Simulation summary

Crystal & Case & Functional & Remark & Ni-C distance in the transition state (breaking bond) [Å] & C-H distance in the transition state (forming bond) [Å] & Magnitude of the transition state's imaginary frequency (rigid slab) [cm-1] & Net Bader charge on the adsorbate in the transition state [e] & Zero-point correction to the forward barrier [eV] \\
\hline
the reaction Ni(CH2CHCH2)2* + H* → Ni(CH2CHCH2)* + CH3CHCH2* on Al/Ni-terminated NiAl(110) precovered with 10.7 H per nm² & 0.94 nm² cell & rev-vdW-DF2 & the layer rearranges into a higher form than its reference, and a lower one may exist & 2.88 & 1.56 & 1026 & -1.08 & -0.07 \\